Calculated properties

Crystal; Symmetry; System; Theory; Remark; Result
Ni3CoFe3; R3m; (11-20) face, film thickness 3.7 Å; r²SCAN; -; surface energy 2.34 J/m²
D03 Fe3Ge; -; (110) face, film thickness 8.0 Å; PBEsol+SOC; -; work function 4.71 eV
CdSn3S4; Pm-3m; -; LDA; -; theoretical band gap 0.00 eV
AlRbSbH; R3m; (11-20) face, film thickness 8.7 Å; r²SCAN; -; electron affinity 2.40 eV
Ni12PtSb3; P4/mmm; -; MACE-MPA-0 (machine-learned potential); -; bulk modulus 174 GPa
Fr2SiCl6; Fm-3m; -; HSE; -; "theoretical widest gap near the Fermi level 4.792 eV; theoretical gap between filled and empty levels 4.792 eV"
Al4Fe5Cr; P4/mmm; (110) face, film thickness 8.0 Å; r²SCAN; doubtful; magnetic moment 1.20 μB per atom
WC-type NbN; -; Pt substitutional on Nb (Pt_Nb), substitution level 1/18; AM05; -; density of states within about 0.4 eV of the Fermi level 0.160 states/eV per atom
ordered KI1.5Br0.5; C2/m; -; r²SCAN; -; highest zone-centre vibration of the computed cell 164.1 cm⁻¹
Al2Zn3O6; R3m; neutral missing Zn atom (v_Zn) (site 1 of 3), supercell size: 44 atoms, reference: pure elements; GGA-PBEsol; -; formation energy 5.64 eV
AlCu2Ni; R3m; (11-20) face, film thickness 3.9 Å; HISS; -; theoretical band gap 0.00 eV
PtTeSe4; P-1; -; PET-OMat-S+D3(BJ) (machine-learned potential); -; volume 23.5 Å³ per atom
ZnCsAs; P-6m2; (11-20) face, film thickness 8.4 Å; HSE; -; theoretical smallest direct gap 1.816 eV
Al2Ni; Immm; -; r²SCAN; -; "density of states within about 0.2 eV of the Fermi level 0.263 states/eV per atom; mean Fermi velocity 7.605 10⁵ m/s"
AuCu3; P63/mmc; Li substituting for Cu, 1 in 18; r2SCAN+SOC; -; density of states within about 0.4 eV of the Fermi level 0.305 states/eV per atom
Sn2In3AgS8; R3m; Br substitutional on S (Br_S) (next to 1 Ag, 2 In and 1 Sn), substitution level 1/16; r2SCAN+rVV10; -; substitution energy -0.54 eV
MoCu7Au8; Fmmm; short dopant–dopant distance; HSE; doubtful: it includes the strain energy of another functional's geometry; interaction energy of the pair (negative for attraction) -2.043 eV
BiSn3Cu2Au2; P3m1; (11-20) face, film thickness 6.4 Å; LDA; -; work function 4.47 eV
BaReF6; R-3m; (11-20) surface, 11.2 Å film; HSE; -; theoretical band gap 3.59 eV
Ru2La2CGe2; C2/m; P substitutional on C (P_C), substitution level 1/4; GGA-PBEsol; -; substitution energy -1.27 eV
CmCl3; P63/m; (0001) surface, 4.1 Å film; optPBE-vdW; -; largest spin moment on one atom 6.734 μB
NiCoLaAs2; I-4m2; -; GGA-PBEsol; -; "lattice constant a 4.058 Å; lattice constant c 10.12 Å; density 8.102 g/cm³; mean distance to the nearest neighbour 2.503 Å; shortest distance between two atoms 2.333 Å"
K2PtBr4; P4/mmm; -; BLYP; -; "theoretical widest gap near the Fermi level 1.623 eV; theoretical gap between filled and empty levels 1.623 eV"
Ti2CaN3; Immm; (100) face, film thickness 9.9 Å; PET-MAD-S 1.6 (machine-learned potential); -; surface energy 1.74 J/m²